At the r²SCAN+rVV10 level, hexagonal CeYH2I4 in No. 187 shows a mean atoms-in-molecules (AIM) charge on Ce of 1.76 e, a mean atoms-in-molecules (AIM) charge on Y of 1.94 e, a mean atoms-in-molecules (AIM) charge on H of -0.63 e and a mean atoms-in-molecules (AIM) charge on I of -0.61 e.

According to r²SCAN+U shifted to the HSE06 gap, rhombohedral MgMnSc2O6 in No. 148 has a long-wavelength index of refraction of 2.13, an ε_inf of 4.52, a n(589 nm) of 2.19, a long-wavelength refractive-index anisotropy of 0.001, a Δn(589 nm) of 0.009 and an Abbe number of 23.